Calculated properties

Formula & Space group & Method & Remark & Bulk modulus [GPa] \\
\hline
LaB2 & P6/mmm & PET-OMat-S (machine-learned potential) & - & 142 \\
CuCd2InS4 & I-42m & PET-OMat-S (machine-learned potential) & - & 58 \\
orthorhombic Fe5Ni6Cu & Cmmm & DFT (PBEsol) & - & 208 \\
hexagonal Ni3In2 & P63/mmc & DFT (PBEsol) & - & 125 \\
trigonal Fe2CoNi3 & P-3m1 & EAM (force field) & - & 155 \\
BaLa2Zn3 & P4/mmm & PET-OMAD-S (machine-learned potential) & doubtful: it relaxed to a cell whose proportions differ from the given one's by over 8% & 40 \\
hexagonal Mg6Y2Zr & P6/mmm & DFT (PBEsol) & - & 46 \\
TiMo3 & Immm & PET-MAD-S 1.6 (machine-learned potential) & - & 176 \\
Co5GaBC & Imm2 & r2SCAN meta-GGA & doubtful & 202 \\
monoclinic Pb3SSe2 & P21/m & PET-OMAD-S (machine-learned potential) & - & 49 \\
cubic SrSiS3 & Pm-3m & r2SCAN meta-GGA & - & 75 \\
WPt3Cu2 & P4/mmm & PET-OMAD-S (machine-learned potential) & - & 221 \\